DFT results

Formula  Symmetry  Method  Phonon cutoff frequency ν_max, excluding LO–TO splitting [cm⁻¹]  ZPE [eV per atom]  Lattice vibrational entropy at T = 298 K per mol of formula units [J/(mol K)]
Al  Fm-3m  rev-vdW-DF2  320  0.038  28.0